First-principles data

When KNaO (space group C2/m) is calculated with a learned potential, which relaxed it where DFT didn't, the equilibrium volume predicted by a machine-learned interatomic potential is 17.79 Å³ per atom, the MLFF formation energy at the MLFF-optimized geometry is -1.258 eV/atom and the energy above hull (E_hull) from relaxation with only a machine learning interatomic potential is 53 meV atom⁻¹.
We ran the learned potential PET-MAD, at its own relaxed structure and not DFT's on CsHf₃Sb₅ (space group P6/mmm) and found that its equilibrium volume predicted by a machine-learned interatomic potential is 33.30 Å³ per atom, its MLFF formation energy at the MLFF-optimized geometry is -0.378 eV/atom and its energy above hull (E_hull) from relaxation with only a machine learning interatomic potential is 192 meV atom⁻¹.
We ran a learned potential, which relaxed it where DFT didn't on Cs2Ni3Sn5Bi2 (space group P6/mmm) and found that its equilibrium volume predicted by a machine-learned interatomic potential is 29.81 Å³ per atom, its MLFF formation energy at the MLFF-optimized geometry is -0.282 eV/atom and its energy above hull (E_hull) from relaxation with only a machine learning interatomic potential is 58 meV atom⁻¹.
We ran the learned potential PET-OMat, at its own relaxed structure and not DFT's on HoPd₅Cu₂ (space group Immm) and found that its equilibrium volume predicted by a machine-learned interatomic potential is 15.68 Å³ per atom, its MLFF formation energy at the MLFF-optimized geometry is -0.417 eV/atom and its energy above hull (E_hull) from relaxation with only a machine learning interatomic potential is 99 meV atom⁻¹.
When Na₂C₃O₇ (space group P1̄) is calculated with a learned potential, which relaxed it where DFT didn't, the equilibrium volume predicted by a machine-learned interatomic potential is 13.63 Å³ per atom, the MLFF formation energy at the MLFF-optimized geometry is -1.682 eV/atom and the energy above hull (E_hull) from relaxation with only a machine learning interatomic potential is 37 meV atom⁻¹.
We ran a learned potential, which relaxed it where DFT didn't on Li₃TaS₄ (space group Fdd2) and found that its equilibrium volume predicted by a machine-learned interatomic potential is 20.90 Å³ per atom, its MLFF formation energy at the MLFF-optimized geometry is -1.287 eV/atom and its energy above hull (E_hull) from relaxation with only a machine learning interatomic potential is 102 meV atom⁻¹.
We ran a learned potential, which relaxed it where DFT didn't on Cs₃NiO₆ (space group P1̄) and found that its equilibrium volume predicted by a machine-learned interatomic potential is 22.34 Å³ per atom, its MLFF formation energy at the MLFF-optimized geometry is -1.098 eV/atom and its energy above hull (E_hull) from relaxation with only a machine learning interatomic potential is 20 meV atom⁻¹.
We ran the learned potential PET-OMATPES, at its own relaxed structure and not DFT's on K₃Ni₈As₆ (space group C2/m) and found that its equilibrium volume predicted by a machine-learned interatomic potential is 18.49 Å³ per atom, its MLFF formation energy at the MLFF-optimized geometry is -0.394 eV/atom and its energy above hull (E_hull) from relaxation with only a machine learning interatomic potential is 23 meV atom⁻¹.
When Y₂Mn₂O₅ (space group C2/m) is calculated with a learned potential, which relaxed it where DFT didn't, the equilibrium volume predicted by a machine-learned interatomic potential is 13.13 Å³ per atom, the MLFF formation energy at the MLFF-optimized geometry is -2.945 eV/atom and the energy above hull (E_hull) from relaxation with only a machine learning interatomic potential is 179 meV atom⁻¹.
We ran a learned potential, which relaxed it where DFT didn't on MnTaF₈ (space group C2) and found that its equilibrium volume predicted by a machine-learned interatomic potential is 13.00 Å³ per atom, its MLFF formation energy at the MLFF-optimized geometry is -3.011 eV/atom and its energy above hull (E_hull) from relaxation with only a machine learning interatomic potential is 71 meV atom⁻¹.
We ran a learned potential, which relaxed it where DFT didn't on Sr4MnO5 (space group P-3m1) and found that its equilibrium volume predicted by a machine-learned interatomic potential is 16.55 Å³ per atom, its MLFF formation energy at the MLFF-optimized geometry is -2.736 eV/atom and its energy above hull (E_hull) from relaxation with only a machine learning interatomic potential is 119 meV atom⁻¹.
When BeCl₂ (space group P4₂/nmc) is calculated with the learned potential PET-MAD, at its own relaxed structure and not DFT's, the equilibrium volume predicted by a machine-learned interatomic potential is 20.23 Å³ per atom, the MLFF formation energy at the MLFF-optimized geometry is -1.620 eV/atom and the energy above hull (E_hull) from relaxation with only a machine learning interatomic potential is 32 meV atom⁻¹.